First-principles data

[r²SCAN+rVV10] a free-standing (-111) film of 6 cation layers cut from monoclinic (P21/c) ZrO2, bare, doped with 1 Nb for Zr and 1 N for O per 44 Å² cell, dopants in the second cation layer (remark: not checked against measurements): shortest Nb–N distance = 2.02 Å, mean per-bond change in bond vector at large distances from the dopants = 0.01 Å